First-principles data

Hg₃ZnS₂Te₂ in P3m1, -1.2% (0001) biaxial strain | OFR2 | energy relative to the unstrained cell: 2.187 meV/atom | mean in-plane stress, positive in tension: -1.014 GPa
A15 Nb3Sn in Pm-3n, +2.4% uniaxial strain along [001] | MACE-MPA-0 (machine-learned potential) | energy relative to the unstrained cell: 5.870 meV/atom | uniaxial stress, positive in tension: 4.138 GPa
Ag-Cu compound Ag₆Cu in C2/m, sheared by +3.6% between the [100] and [010] axes | PBEsol | energy relative to the unstrained cell: 3.472 meV/atom | shear stress: 1.992 GPa
Co-Pt-Al compound CoPt₃Al₁₂ in P4/mmm, -2.25% (001) biaxial strain | PBEsol (remark: doubtful) | energy relative to the unstrained cell: 13.74 meV/atom